Within revPBE+D3(BJ), Ga3AlN4 [Cm] (Cm-ordered, unlike-pair fraction 42%) (remark: doubtful: it includes the strain energy of another functional's geometry) is found to have an energy per atom referenced to the Cm-ordered phase with 33% unlike pairs of -2.843 meV per atom.

Within HSE06+D3(BJ), CdHgZn3Te5 [Cc] (remark: doubtful: it includes the strain energy of another functional's geometry) is found to have an energy per atom referenced to the Cm-ordered phase with 33% unlike pairs of 0.143 meV per atom.

Within MACE-MPA-0 (machine-learned potential), Sn2S3Se [Cm] (Cm-ordered, unlike-pair fraction 42%) (remark: doubtful: it includes the strain energy of another functional's geometry) is found to have an energy per atom referenced to the Cm-ordered phase with 33% unlike pairs of -2.087 meV per atom.

Within DFT-LDA, Sn4S5Se3 [Cm] (Cm-ordered, unlike-pair fraction 46%) (remark: doubtful: it includes the strain energy of another functional's geometry) is found to have an energy per atom referenced to the Cm-ordered phase with 33% unlike pairs of -1.322 meV per atom.

Cd3HgZnSe5 [Cc] was studied in rev-vdW-DF2+U (remark: doubtful: it includes the strain energy of another functional's geometry), where its energy per atom referenced to the Cm-ordered phase with 33% unlike pairs equals -4.538 meV per atom.